SiGe (Pmm2), +3% biaxial strain in the (001) plane, other dimensions held
functional: DFT-LDA
lowest optical phonon frequency at Γ (imaginary shown as negative): 74.51 cm⁻¹

GeSb₂Se₂Te₂, two-dimensional crystal, +1.5% uniaxial strain along a shortest lattice vector
functional: HSE
remark: doubtful: the step to a band edge, which was taken from another method's bands, may not hold here
theoretical band gap E_g: 0.81 eV

Mg₂SnGeO₆ (R3), -1% uniaxial strain along [11-20]
functional: r2SCAN+rVV10
remark: doubtful
hole eff. mass (directional harmonic avg.): 1.839 mₑ

Ir₂Si (P6₃/mmc)
functional: r²SCAN
DOS within ~0.2 eV of E_F: 0.463 states/eV per atom

TiAl₄ (R3̄m)
functional: SevenNet-0 (machine-learned potential)
average volume per atom: 16.4 Å³/atom

TiMo₂ReS₈ (P3m1), +3% biaxial strain in the (0001) plane
functional: PBE+D3(BJ)
remark: doubtful
DOS within ~0.4 eV of E_F: 0.294 states/eV per atom
spin polarisation in the vicinity of the Fermi level: 6.55 %

Ru (Fm-3m)
functional: r²SCAN
density of states at the Fermi energy: 1.036 states/eV per atom
mean magnitude of the group velocity on the Fermi surface: 7.078 10⁵ m/s
Voigt–Reuss–Hill shear modulus: 202.8 GPa
VRH-averaged elastic modulus E: 505.9 GPa
stiffness matrix element C11: 511.1 GPa
stiffness matrix element C12: 244.3 GPa
expt.: Ru (P63/mmc): Young's modulus = 430 GPa; Ru (hcp, P63/mmc): shear modulus = 173 GPa (298 K, annealed)

MnCo₃ (P4/mmm), +2% biaxial strain in the (001) plane
functional: GGA-PBEsol
ε_⊥ (normal to the (001) plane): -2.427 %

LiNiF₃ (R3̄)
functional: PBE+U
largest atomic spin magnetic moment: 1.840 μ_B

LuAuSn (P6₃mc), at 4.5 GPa
functional: GGA-PBEsol
density of states at the Fermi energy: 0.150 states/eV per atom

SnGeO4 (Cmmm)
functional: r²SCAN
lowest optical phonon frequency at Γ (imaginary shown as negative): 133.1 cm⁻¹

aragonite-type SrCO₃
functional: GGA-PBEsol
electron band mass: 1.01 mₑ

GeP, two-dimensional crystal, -1% biaxial strain in its plane
functional: PBE0@PBE
theoretical band gap E_g: 3.06 eV

1T-HfSe2 (P-3m1)
functional: DFT-LDA
average volume per atom: 23.2 Å³/atom

YGaN₂ (P4/mmm)
functional: r²SCAN
remark: doubtful
DOS within ~0.2 eV of E_F: 0.092 states/eV per atom

ZrNbMn (Imma), -0.8% uniaxial strain along [001]
functional: GGA-PBE
net magnetic moment μ: 0.09 Bohr magnetons per atom